At the r2SCAN ΔSCF on r2SCAN+rVV10 geometries level, a surface O atom (bonded to Zn, and to Sn of the adsorbate; 0.5 Å above the adsorbate-free surface's top heavy atom) beside the adsorbed product of the step O-H* + SnBr4 → O-SnBr3* + HBr on hydroxylated w-ZnO(0001) with a bridging OH coverage of 5.6 nm⁻² (surface coverage 0.92 nm⁻²) (remark: its lab check passed, but had no case like this; the slab has an unscreened polarization field; the product may have lower forms) shows an O 1s final-state shift vs. the substrate line of -0.09 eV.